Simulation summary

MnFe<sub>4</sub> (space group #166), chromium substitutional on manganese, sublattice concentration 1/7
functional: PBEsol
remark: doubtful
density of states within about 0.4 eV of the Fermi energy: 1.090 states/eV per atom
near-E<sub>F</sub> spin polarization: 37.22 %
net μ<sub>spin</sub> per cell: 62.86 μ_B
largest atomic spin magnetic moment: 2.100 μ_B

Sr<sub>3</sub>TaAl<sub>2</sub>O<sub>9</sub> (space group #164), hafnium substitutional on strontium (site 2 of 2), sublattice concentration 1/9
functional: PBEsol
remark: doubtful: two programs disagree under PBEsol
substitutional energy: -2.80 eV

Cd<sub>2</sub>HgS<sub>2</sub>Se (space group #36)
functional: SevenNet-l3i5 (machine-learned potential)
mean atomic volume: 27.7 Å^3/atom

Hf3Zr3AuSb2 (space group P31m), Pb substituting for Sb, 1 in 6
functional: PBEsol
substitutional energy: 1.35 eV

Ba<sub>2</sub>TaRuO<sub>6</sub> (space group #65)
functional: rMS-RPBEl
density of states within about 0.4 eV of the Fermi energy: 0.203 states/eV per atom
near-E<sub>F</sub> spin polarization: -19.19 %
largest atomic spin magnetic moment: 0.721 μ_B

AuAgBaF12 (space group Pmm2)
functional: HSE06+D3
calculated electronic band gap: 2.73 eV

MnTa2F12 (space group P-1)
functional: PBEsol+DMFT
maximum long-time d-shell magnetic moment in the paramagnetic phase: 4.908 μ_B
largest instantaneous d-shell magnetic moment: 4.917 μ_B

Sr4Sn4O11 (space group Pm), Pb substituting for Sn (5-fold site), 12.5% Pb
functional: PBE0
calculated largest energy gap near the Fermi level: 2.321 eV
calculated HOMO-LUMO energy gap ΔE<sub>HL</sub>: 2.321 eV

Co<sub>5</sub>Pd (space group #164), (11-20)-oriented surface, 7.6 Å thick
functional: r2SCAN
workfunction: 4.43 eV

Pt<sub>7</sub>Cu (space group #225)
functional: r²SCAN+SOC
density of states within about 0.4 eV of the Fermi energy: 1.066 states/eV per atom

CrNiN<sub>2</sub> (space group #122), (110)-oriented surface, 7.6 Å thick
functional: SevenNet-l3i5 (machine-learned potential)
surface energy σ: 1.11 J m⁻²

CaScPt<sub>2</sub>Al (space group #119), (100)-oriented surface, 12.5 Å thick
functional: vdW-DF-cx
workfunction: 3.54 eV